Calculated properties

At the LAK ΔSCF on r²SCAN geometries level, an O atom (neighbours Ga at 1.88 Å (which has 5 O), Zn at 2.08 Å (4 O), In at 2.12 Å (5 O), Zn at 2.44 Å (5 O)) in amorphous InGaZnO4 (defect-free, melt-quenched sample 7) (remark: not checked against measurements; a learned potential made the glass) shows an EB(O 1s) − ⟨EB(O 1s, defect-free film)⟩ of -0.39 eV.